At the DFT-HSE06 level, GeIBr (No. 156) (m/n superlattice, m = 3, n = 3) shows a calculated bandgap of 2.00 eV.

At the sX-LDA level, the Ag-Au compound AgAu (No. 221) (m/n superlattice, m = 1, n = 1) shows a calculated bandgap of 0.00 eV.

At the revM11 level, ordered Mg0.5Zn0.5S0.25Se0.75 (No. 8) shows a calculated bandgap of 7.59 eV.

According to DFT-PBEsol, LiNbO3-type ZnGeO3 (R3c) has a calculated bandgap of 1.64 eV.